Calculated properties

Compound	Symmetry	Case	Method	Result
AgCuZnSnSe4	I-4	(110) surface, ending in Se over AgZn and, on the other side, ending in Se over CuSn	r2SCAN+rVV10	mean E_surf 0.57 J/m^2; isotropic part of the mean tensile surface stress 0.4 N/m
hexagonal MnFeSi	P-62m, No. 189	(11-20) face, outermost layer Fe, subsurface 2 Mn and, on the other side, outermost layer 2 Fe, subsurface 3 Si	r²SCAN	mean E_surf 2.25 J/m^2; isotropic part of the mean tensile surface stress 0.8 N/m
orthorhombic La5N4F	Immm, No. 71	(013) face, outermost layer F, subsurface La and, on the other side, outermost layer La, subsurface N, La and N	r²SCAN	mean E_surf 1.07 J/m^2; isotropic part of the mean tensile surface stress -0.6 N/m
tetragonal Ti5NbSb2	P-4m2, No. 115	(001) face, outermost layer Ti, subsurface Sb and, on the other side, outermost layer Sb, subsurface 2 Ti	r²SCAN	mean E_surf 1.66 J/m^2; isotropic part of the mean tensile surface stress 1.8 N/m
MgCd4Se5	R3m	(01-120) surface, ending in MgCd4Se5 over MgCd4Se5	r2SCAN+rVV10	mean E_surf 0.50 J/m^2; isotropic part of the mean tensile surface stress 0.2 N/m
cubic Yb2Ru2O7 (ytterbium ruthenate)	Fd-3m, No. 227	(111) face, outermost layer 3 O, subsurface YbRu3 and, on the other side, outermost layer 3 O, subsurface O	r²SCAN	mean E_surf 1.28 J/m^2; isotropic part of the mean tensile surface stress 2.2 N/m
monoclinic HgSnS	P21/m, No. 11	(100) face, outermost layer Hg, subsurface Hg and, on the other side, outermost layer Sn, subsurface 2 S	r2SCAN+rVV10	mean E_surf 0.27 J/m^2; isotropic part of the mean tensile surface stress 0.2 N/m
orthorhombic Y5Mg13Cu5	Cmcm, No. 63	(001) face, outermost layer Mg, subsurface Mg and Mg	r²SCAN	mean E_surf 0.95 J/m^2; isotropic part of the mean tensile surface stress 0.2 N/m
monoclinic La3Nb8O24	C2/m, No. 12	(001) face, outermost layer a half-occupied layer of O, subsurface 4 Nb	r²SCAN	mean E_surf 1.04 J/m^2; isotropic part of the mean tensile surface stress 1.1 N/m
WMo	Cmmm	(001) surface, ending in W over Mo and, on the other side, ending in Mo over W	r²SCAN	mean E_surf 3.27 J/m^2; isotropic part of the mean tensile surface stress 3.6 N/m
orthorhombic YbCoC2	Amm2, No. 38	(111) face, outermost layer C, subsurface C and Yb and, on the other side, outermost layer Co, subsurface Yb	r²SCAN	mean E_surf 1.61 J/m^2; isotropic part of the mean tensile surface stress -0.4 N/m
YZr3Ir2	Pmc21	(001) surface, ending in half a plane of Zr over Y and, on the other side, ending in half a plane of Zr over Zr and Ir	r²SCAN	mean E_surf 1.75 J/m^2; isotropic part of the mean tensile surface stress 2.8 N/m
tetragonal Ba2Pd3AuSb4	P-4m2, No. 115	(001) face, outermost layer a half-occupied layer of Ba, subsurface Sb and, on the other side, outermost layer a half-occupied layer of Ba, subsurface Pd	r2SCAN+rVV10	mean E_surf 1.10 J/m^2; isotropic part of the mean tensile surface stress -0.2 N/m
cubic Laves phase UMn2	-	(111) face, outermost layer U, subsurface Mn and, on the other side, outermost layer 3 Mn, subsurface U	r²SCAN	mean E_surf 1.66 J/m^2; isotropic part of the mean tensile surface stress 1.4 N/m
A15 vanadium-gallium	Pm-3n, No. 223	(110) face, outermost layer 2 V, subsurface V and, on the other side, outermost layer 2 Ga, subsurface 2 V	r²SCAN	mean E_surf 2.47 J/m^2; isotropic part of the mean tensile surface stress 2.0 N/m
monoclinic ordered Cd0.5Zn0.5S	Cm, No. 8	(11-3) face, outermost layer CdZnS2, subsurface CdZnS2	r²SCAN	mean E_surf 0.49 J/m^2; isotropic part of the mean tensile surface stress 0.1 N/m
tetragonal CaIrSi3	I4mm, No. 107	(101) face, outermost layer a half-occupied layer of Ca, subsurface Si	r²SCAN	mean E_surf 1.25 J/m^2; isotropic part of the mean tensile surface stress 1.4 N/m
monoclinic V6O13 (hexavanadium tridecaoxide)	C2/m, No. 12	(100) face, outermost layer O, subsurface O and V and, on the other side, outermost layer O, subsurface V	r²SCAN	mean E_surf 0.98 J/m^2; isotropic part of the mean tensile surface stress -0.4 N/m
orthorhombic Y5Ir2In4	Pbam, No. 55	(010) face, outermost layer In, subsurface Y and, on the other side, outermost layer Y, subsurface In	r²SCAN	mean E_surf 1.16 J/m^2; isotropic part of the mean tensile surface stress 0.8 N/m
Ag2BeSnSe4	I-4	(103) surface, ending in Se over Sn and, on the other side, ending in Ag over Se and Ag	r2SCAN+rVV10	mean E_surf 0.59 J/m^2; isotropic part of the mean tensile surface stress 0.6 N/m
orthorhombic CrFe3Al2	Cmmm, No. 65	(021) face, outermost layer a half-occupied layer of Fe, subsurface Al	r²SCAN	mean E_surf 2.35 J/m^2; isotropic part of the mean tensile surface stress 1.1 N/m
Gd2AlGe2	C2/c	(001) surface, ending in Al over Gd and, on the other side, ending in Gd over 2 Ge	r²SCAN	mean E_surf 1.31 J/m^2; isotropic part of the mean tensile surface stress 1.3 N/m
tetragonal Mg2Rh5GeB2	P4/mbm, No. 127	(210) face, outermost layer Rh2B2, subsurface Rh and, on the other side, outermost layer Mg, subsurface Mg and Rh3Ge	r²SCAN	mean E_surf 2.08 J/m^2; isotropic part of the mean tensile surface stress 1.0 N/m
monoclinic Ca3Al2P4	C2/c, No. 15	(001) face, outermost layer a half-occupied layer of Ca, subsurface Al	r²SCAN	mean E_surf 0.79 J/m^2; occupied surface-state level above the bulk VBM 0.21 eV; isotropic part of the mean tensile surface stress 0.0 N/m